Computed values

[ωB97M-V//ωB97X-D3(BJ)] reactant complex of the gas-phase reaction Hf(CH3O)(MeCp)2(CH3) + SiH3NHSiH3 → Hf(N(SiH3)2)(CH3O)(MeCp)(CH3) + MeCpH, singlet; second reactant: a molecular model of an imide bridge; surface modeled: silicon nitride; MeCpH: 1-methylcyclopentadiene (remark: not checked against measurements): enthalpy change from the free reactants at 298 K = -32.1 kJ mol⁻¹
[ωB97M-V//ωB97X-D3(BJ)] gas-phase protolysis NiCp2 + HCl → NiCpCl + CpH (remark: this method missed its lab check on activation energies; part of the path wasn't followed, so the barrier may be higher): enthalpy of activation at 298 K (triplet pathway, from separated reactants) = 53.9 kJ mol⁻¹
[r²SCAN+rVV10] HCl adsorbed on fluorinated wurtzite ZnO(10-10), with 11.9 F per nm², coverage 0.75 per nm², intact (remark: the surface is metastable, as it has a lower form; at best metastable, as a reacted form is lower in r2SCAN+rVV10): surface deformation energy = 0.21 eV, energy cost of distorting the adsorbate from its free geometry to its adsorbed geometry = 0.02 eV, ΔE_int of the deformed adsorbate and slab = -0.69 eV, non-local van der Waals contribution to the adsorption energy = -0.17 eV, change in zero-point vibrational energy on adsorption = 0.06 eV, highest normal-mode wavenumber of the adsorbate in the harmonic approximation = 2448 cm⁻¹
[DFT-PBEsol] polar orthorhombic (Pca21) HfO2 with Cr on 18.8% of the cation sites and compensating vacancies on 4.69% of the O sites, stress-free, one quasi-random Hf26Cr6O61 cell, single domain, axis 1 the long one and 3 along the polarization as counted from fluorite (remark: not checked against measurements): elastic modulus C11 = 277 GPa, elastic modulus C22 = 337 GPa, elastic modulus C33 = 322 GPa, elastic modulus C23 = 102 GPa, elastic modulus C13 = 83 GPa, elastic modulus C12 = 114 GPa
[transition-state theory on optB88-vdW//r²SCAN+rVV10] methylated amorphous SiO2 (a model of SiOCH), with 2.8 Si-CH3 and 1.4 OH per nm², reaction [CH2O3S]H* + RuO4 → [CH2O3S]ORuO2(OH)* at a full inhibitor layer of methanesulfonic acid (bound by MeSO3H + OH* → CH3SO3* + H2O; 0.7 per nm²), 1.45 nm² cell, gas at 10 Pa (remark: not checked against measurements; an unconfirmed saddle; one patch of a glass that a learned potential made; the slab may have a lower form; with estimated vibrations): log10[k(250 °C)/s⁻¹] for the adsorbed precursor state reacting = -3.4
[transition-state theory on optB88-vdW//r²SCAN+rVV10 (no better than guessing on published processes)] clean W(110) vs. amorphous SiO2 with 4.1 OH/nm², initial uptake of Hf(NO3)4 after the inhibitor aniline (100 Pa; a layer with a one-molecule gap in each cell wherever it stays), 10 Pa precursor partial pressure (remark: r2SCAN+rVV10 missed its lab check on sticking probabilities; first steps on ideal surfaces, not a film's selectivity; one patch of a glass that a learned potential made; the limits are for a further step that takes 1 s or no time; the slab has a lower form; this approach missed its lab check on selectivity; uptake on W(110) may be too high): log10 uptake-rate ratio, W(110) over SiO2, at 150 °C (lower bound) = 0.0, upper limit of log10(R_W(110)/R_SiO2) for uptake at 150 °C = 1.5
[PBEsol ΔSCF on r²SCAN+rVV10 geometries] clean RuAl(110) slab, surface Al atom (bonded to 6 Ru and 4 Al, and to Ru of the adsorbate; level with the adsorbate-free surface's top heavy atom; one of 2 alike) beside reacted Ru(EtCp)2 (split into C14H17Ru (on Al and Ru) and H (on Ru)), adsorption density 1.00 nm⁻² (remark: its lab check passed, but had no case like this; its calibration, in a metal, may not carry over; other products may be lower): Al 2p3/2 binding energy (referenced to the Fermi level, calibrated to one measured line) = 72.11 eV
[ωB97X-D3(BJ)] gas-phase reaction RuO4 + SiF(OH)(OSiH3)2 → RuO3(OSiF(OSiH3)2)(OH), second reactant: a molecular model of a silanol beside a fluoride; surface modeled: silica: entropy of activation at 298 K and 1 bar (singlet pathway, from separated reactants) = -176.6 J/(mol K), ZPE contribution to ΔH‡ relative to the separated reactants on the singlet surface = -4.2 kJ mol⁻¹
[r²SCAN+rVV10] pseudomorphic V/Nb(100), 2-layer film: electronic work function (EWF) = 3.82 eV, closest film–substrate contact to Nb, first film layer = 2.79 angstrom, Bader atomic charge averaged over the first layer = 0.11 e, magnitude of the Hirshfeld spin population N↑ − N↓ per atom in the top layer = 2.12 Bohr magnetons, Ed − EF of the surface layer = 0.98 eV
[PBE0-D3(BJ)//ωB97X-D3(BJ)] the gas-phase dissociative ionization e⁻ + TeH(iPr) → Te(iPr) + H⁺ + 2 e⁻ (remark: not checked against measurements; a structure keeps a stray imaginary mode): 0 K thermochemical limit for the reaction = 16.29 eV
[r²SCAN with HSE06 band edges + a polaron self-interaction correction] tetragonal rutile SnO2, Ca-on-Sn substitution (Ca_Sn): zero-phonon line energy E_ZPL for capture of an electron by the defect with charge -1 = 1.35 eV, structural relaxation energy after a defect of charge -1 captures an electron = 1.05 eV, mean energy of the phonons coupled to electron capture by a center of charge -1 = 52 meV, Huang–Rhys factor (lower bound) for electron capture in the -1 charge state = 20.3, configuration-coordinate crossing-point barrier for electron capture by the -1 charge state = 0.02 eV
[r²SCAN+rVV10] substrate-free Hf0.5Zr0.5O2 film with a thickness of 8 cation layers, cut parallel to the (101) plane of the polar Pca21 crystal, Ps along c, interleaved Hf and Zr atomic layers, double-sided H2O adsorption, 2 per side per 37 Å² cell (remark: not checked against measurements; it may have no barrier to the lower form; only metastable): relaxation of the metal-layer spacing d_1,2 compared with the bulk crystal (first layer on the positive side of the polarization) = -14.8 %, relaxation of the metal-layer spacing d_2,3 compared with the bulk crystal (first layer on the positive side of the polarization) = 5.0 %, relaxation of the metal-layer spacing d_3,4 compared with the bulk crystal (first layer on the positive side of the polarization) = -0.9 %, relaxation of the metal-layer spacing d_4,5 compared with the bulk crystal (first layer on the positive side of the polarization) = 1.6 %, relaxation of the metal-layer spacing d_5,6 compared with the bulk crystal (first layer on the positive side of the polarization) = 0.9 %, relaxation of the metal-layer spacing d_6,7 compared with the bulk crystal (first layer on the positive side of the polarization) = 1.5 %
[a collision-limit estimate on CCSD(T)//PBE0-D3(BJ)] gas-phase reaction SnH3(CF3) → SnH2(CF3) + H (remark: not checked against measurements): upper-bound log10 k(p→∞) at 200 °C, with k in s⁻¹ = -18.2, upper-bound log10 k(p→∞) at 300 °C, with k in s⁻¹ = -12.0, upper-bound log10 k(p→∞) at 400 °C, with k in s⁻¹ = -7.7
[collision-limit rate theory on ωB97M-V//ωB97X-D3(BJ)] formation of Zr(SiCl3)Cl3 from ZrCl4 and SiCl2 via gas-phase insertion (remark: this method missed its lab check on rates; no saddle was found, and the real rate may be far lower; may be far slower at low pressure; the bond is only partly broken in the product): decadic logarithm of an upper limit on the reaction rate constant in cm³ per molecule per second at 100 °C in the high-pressure limit = -9.9, decadic logarithm of an upper limit on the reaction rate constant in cm³ per molecule per second at 200 °C in the high-pressure limit = -10.6, decadic logarithm of an upper limit on the reaction rate constant in cm³ per molecule per second at 300 °C in the high-pressure limit = -11.2, decadic logarithm of an upper limit on the reaction rate constant in cm³ per molecule per second at 400 °C in the high-pressure limit = -11.6
[r²SCAN+rVV10] glassy Si3N4, reaction Si-N + HCl → Si-Cl + H-N of one molecule with one Si-N bond, a single typical 1.68 Å bond between the attacked Si (bound to 4 N) and the leaving N (bound to 3 Si, angles to the bond 126° and 137°) (remark: a learned potential made the glass): theoretical Γ-point band gap of the cell before the molecule is introduced = 3.53 eV
[r²SCAN ΔSCF on r²SCAN+rVV10 geometries] Rh(111) (clean surface), surface Rh atom (bonded to 9 Rh, and to Cl and W of the adsorbate; 0.1 Å above the adsorbate-free surface's top heavy atom; one of 2 alike) beside reacted WCl6 (split into Cl5W (on Rh) and Cl (on Rh)), adsorption density 1.01 nm⁻² (remark: its lab check passed, but had no case like this; other products may be lower): Rh 3d5/2 binding energy (referenced to the Fermi level, calibrated to one measured line) = 307.09 eV, Rh 3d5/2 BE shift from the substrate signal = -0.13 eV, initial-state contribution to the Rh 3d5/2 core-level shift relative to the substrate peak = -0.23 eV, final-state term of ΔEB(Rh 3d5/2) relative to the substrate peak = 0.10 eV
[CCSD(T)//ωB97X-D3(BJ)] electron-impact ion-pair formation of Li⁺ and H⁻ from gas-phase LiH (remark: not checked against measurements): 0 K thermochemical limit for the reaction = 7.05 eV
[r²SCAN ΔSCF on r²SCAN+rVV10 geometries] Ru(0001) (clean surface), C atom (in C5H7CuO2; bonded to 3 H and C; C-C 1.50 Å) of the adsorbed product of the step Cu(acac)2 → Cu(acac)* + acac*, adsorption density 0.99 nm⁻² (remark: not checked against measurements; the product may have lower forms): EB(C 1s) + Φ(adsorbate-free surface) − EB(C 1s of C bonded to 4 H in gas-phase CH4) = -0.78 eV, C 1s binding-energy shift excluding final-state relaxation, with the pre-adsorption surface work function added (reference: C bonded to 4 H in gas-phase CH4) = 2.09 eV, C 1s binding-energy shift due to final-state effects, relative to carbon bonded to 4 hydrogen atoms in gaseous CH4, after adding the work function of the surface without adsorbates = -2.87 eV
[PBEsol on r²SCAN geometries] AlN (P6_3mc), substitutional Tl solute on the Al site at the (0001) growth fault (I1), charge state 0 (remark: not checked against measurements): segregation energy at the site closest to the fault plane (negative = bound) = -0.121 eV, segregation energy at the lowest-energy site near the fault (negative = bound) = -0.195 eV
[PBEsol ΔSCF on r²SCAN+rVV10 geometries] hydroxylated bixbyite In2O3(111), with 3.4 bridging OH per nm², C atom (in C9H24HfN3; bonded to 2 H, N and C; one of 3 alike) of the adsorbed product of the step O-H* + Hf(NEtMe)4 → O-Hf(NEtMe)3* + HNEtMe, coverage 0.56 per nm² (remark: its lab check passed, but had no case like this; the product may have lower forms): C 1s XPS peak position on a binding-energy scale zeroed at the adsorbate-free surface's vacuum level and calibrated with one measured line = 289.49 eV
[ωB97M-V//ωB97X-D3(BJ)] gas-phase dissociative ionization e⁻ + AlBr3(PMe3) → AlBr2(PMe3) + Br⁺ + 2 e⁻ (remark: not checked against measurements): 0 K thermochemical limit for the reaction = 16.26 eV
[DFT (LDA)] Al-substituted rutile TiO2 (8-f.u. supercell, 2 Al_Ti, 1 oxygen vacancy), (101) film with in-plane lattice fixed to SnO2, most favorable arrangement found, P1 symmetry, in the ideal rutile frame, one domain, fixed-cell response at 0 K (remark: the same calculation in r2SCAN+rVV10 missed its lab check; the cell is polar, so this may be a frozen ferroelectric's response; undoped rutile TiO2 comes out much too soft): relative permittivity normal to the film between −1 and +1 MV/cm = 78.3, through-thickness polarization induced by a 1 MV/cm field (polarity with the weaker response) = 5.70 μC cm⁻², energy density ∫E dP on charging to 1 MV/cm in the stiffer of the two out-of-plane directions = 2.72 J/cm³
[HSE06 on r²SCAN geometries] amorphous indium zinc oxide with an atomic In:Zn ratio of 1:3, In atom (with a share of the trapped electrons; neighbours O at 2.05, 2.12, 2.14 and 2.41 Å; nearest metal Zn at 2.90 Å; 1.98 Å from the defect) at an O vacancy (charge 0; the missing O was bonded to 1 In and 3 Zn; nearest metals Zn at 1.7 Å, Zn at 1.8 Å, In at 2.0 Å, Zn at 2.4 Å and In at 3.3 Å) (remark: such values missed their lab check, which had only other elements; a learned potential made the glass): ¹¹⁵In quadrupolar coupling constant C_Q = 134 MHz, asymmetry ηQ of the quadrupole coupling tensor = 0.29
[scalar-relativistic LDA] O–Y pair (neutral atoms, isolated), lowest electronic state found, relative to the separated-atom limit (remark: not checked against measurements): V(r = 1 Å) = 36.31 eV, V(r = 1.1 Å) = 17.96 eV, V(r = 1.2 Å) = 6.952 eV, V(r = 1.3 Å) = 0.116 eV, V(r = 1.4 Å) = -4.174 eV, V(r = 1.5 Å) = -6.784 eV
[PBE0-D3(BJ)//ωB97X-D3(BJ)] AlH(OSiH3) → AlH + SiH3O (gas phase) (remark: not checked against measurements): D_0 = 4.27 eV
[ωB97X-D3(BJ)] the product complex of the gas-phase reaction MoF6 + Si(OH)(NH2)3 → Mo(OSi(NH2)3)F5 + HF, singlet; second reactant: a molecular model of a silanol on nitride; surface modeled: silicon nitride: interatomic distance R(Mo-F) for the bond cleaved during the reaction = 5.32 angstrom, Mayer bond order for the molybdenum–fluorine bond that undergoes cleavage in the reaction = 0.00, interatomic distance R(H-O) for the bond cleaved during the reaction = 3.34 angstrom, Mayer bond order for the hydrogen–oxygen bond that undergoes cleavage in the reaction = 0.00, Mo–O distance (bond formed in the reaction) = 1.78 angstrom, Mayer bond index of the Mo-O bond that the reaction creates = 1.17
[r²SCAN-D4//ωB97X-D3(BJ)] the gas-phase ion-pair formation e⁻ + PH2(NEt2) → PH2⁻ + NEt2⁺ (rearranged) + e⁻ (remark: not checked against measurements): 0 K thermochemical limit for the reaction = 6.55 eV
[DFT-HSE06] O vacancy with added 2 F near the interface of HfO2/SiO2 on Si0.75Ge0.25(001) strained to Si, in amorphous SiO2, 0.1 Å from interface 1, where SiO2 meets the top (001) surface of Si0.75Ge0.25 (remark: one site in one model; shallow levels aren't counted): stable charge state across the Si0.75Ge0.25 band gap = 0.00 e
[r²SCAN+rVV10] adsorbed HCOOH on bare Co(0001), molecularly adsorbed at 1.19 per nm²: sum of the net atomic Bader charges over the adsorbate = -0.07 e, work function change upon adsorption = -0.81 eV, size of the Hirshfeld-partitioned spin moment on the adsorbed species = 0.05 Bohr magnetons
[ωB97M(2)//PBE0-D3(BJ)] the gas-phase reaction Zn(allyl)2 → Zn(allyl) + allyl (remark: not checked against measurements): bond dissociation enthalpy (BDE) at 298 K = 240.1 kJ mol⁻¹
[rev-vdW-DF2//r²SCAN+rVV10] amorphous Al2O3 with 7.2×10¹⁴ OH/cm², reaction Mo(CO)6 → Mo(CO)5* + CO at a full inhibitor layer of methanethiol (bound by MeSH + OH* → CH3S* + H2O; 4.5 per nm²), less one molecule per cell,, lateral cell area: 1.11 nm² (remark: not checked against measurements; from a constrained structure, not a true saddle; one patch of a glass that a learned potential made; the slab has a lower form): transition-state energy referenced to the reactants at infinite separation = 1.91 eV, activation energy from the adsorbed state = 2.46 eV
[r²SCAN+rVV10] methylated silica glass (SiCOH) with three Si atoms per methyl group (simulation cell Si30C10O55H30), reaction Si-O + HCl → Si-Cl + H-O of one molecule with one Si-O bond, at one 1.63 Å bond picked as typical, with the attacked Si bonded to 3 O and 1 C, and the leaving O to 2 Si at an angle of 144° to the bond, before the molecule comes (remark: the glass is a bond-switching model): net charge on the attacked Si by Bader partitioning = 3.15 e, Bader charge on the leaving O atom = -1.64 e